DFT results

IrRh$_{2}$V (Ama2, no. 40) was studied in DFT-PBEsol, where its mean atomic volume equals 13.3 Å³ per atom.